formula  symmetry  theory  calculated density [g/cm³]  average nearest-neighbor distance [Å]  unit-cell edge length a [Å]  unit-cell edge length c [Å]  ⟨d⟩ from the O site to its 3 NNs [Å]
trigonal SrCu₂GeO₄  P3₂21  r²SCAN  5.647  1.922  5.252  12.98  2.023